Computed values

KY(TeO3)2 (space group Pnma)
functional: DFT-HSE06
calculated bandgap energy: 4.23 eV

rubidium plutonium vanadium oxide Rb2Pu3VO12 (space group C2/m)
functional: r²SCAN+U
average Bader charge of Rb: 0.92 e
average Bader charge of Pu: 2.68 e
average Bader charge of V: 2.39 e
average Bader charge of O: -1.02 e

ordered SrSn1.5Ge0.5 (space group Imm2)
functional: DFT-r2SCAN
small-sphere absorption in water over the 400–700 nm range: 12 μm²/μm³
small-sphere absorption in water over the 700–1350 nm range: 12 μm²/μm³

BaCaNi3 (space group P3m1)
functional: r²SCAN+rVV10
saturation magnetization: 0.045 T
spin polarization ratio at the Fermi level: -38 %

UHBr2 (space group P63/mmc)
functional: r²SCAN+rVV10
formation energy relative to the convex hull: 0.0 meV/atom
cohesive energy (E_coh): 4.19 eV/atom
crystal density: 6.91 g cm⁻³
SOC-corrected formation energy: -1.331 eV/atom

CuV2O6 (space group P-1)
functional: DFT-r2SCAN
abs(C_Q) for V: 2.60 MHz
highest-frequency V NQR line: 0.537 MHz

La3Rh2PtSn3 intermetallic (space group P-62m)
functional: DFT-r2SCAN
intensity reflection coefficient at 450 nm: 52 %
intensity reflection coefficient at 550 nm: 51 %
intensity reflection coefficient at 633 nm: 52 %
intensity reflection coefficient at 650 nm: 53 %

Ba2Au3Zn5 intermetallic (space group Ibam)
functional: DFT-r2SCAN
DOS at E_F with SOC: 0.46 per eV per atom

lithium neptunium sulfide Li7NpS6 (space group R3)
functional: r²SCAN shifted to the HSE06 gap
calculated offset of the absorption onset above the band gap: 0.04 eV
lowest photon energy with direct absorption coefficient α_dir ≥ 10 μm⁻¹: 2.63 eV
direct-transition absorption coefficient α(589 nm): 3.7 per μm
ideal solar conversion efficiency of a 0.5 micron thick PV cell without phonon-assisted absorption: 21.5 %

MgCdSe2 (space group P3m1)
functional: r²SCAN+rVV10
electron band mass: 0.14 m₀

yttrium platinum selenide Y7Pt2Se2 (space group Imm2)
functional: DFT-r2SCAN
mean imaginary part of the interband dielectric function from 800 to 2500 nm: 25

TbRe2SiC (space group Cmcm)
functional: DFT-r2SCAN
width of the energy range where the principal components of Re ε differ in sign: 0.00 eV
mean imaginary part of the interband dielectric function from 800 to 2500 nm: 41

La2InN (space group Cmcm)
functional: DFT-r2SCAN
real part of the dielectric constant at a wavelength of 633 nm: 1.7
optical dielectric constant (imaginary part, 633 nm): 20

CaCuSn2 intermetallic (space group P21/m)
functional: DFT-r2SCAN
V_zz(Ca): 0.92 ×10²¹ V/m²
Ca-site field-gradient asymmetry parameter: 0.92
abs(C_Q) for Ca: 0.906 MHz
highest-frequency Ca NQR line: 0.177 MHz
V_zz(Cu): -1.44 ×10²¹ V/m²
Cu-site field-gradient asymmetry parameter: 0.33

Cr4RhIr7 intermetallic (space group P-1)
functional: DFT-r2SCAN
V_zz(Rh): 2.20 ×10²¹ V/m²
Rh-site field-gradient asymmetry parameter: 0.35

lanthanum neptunium plutonium nitride La2NpPuN6 (space group P21/c)
functional: DFT-r2SCAN
net magnetic moment μ: 0.00 μB/atom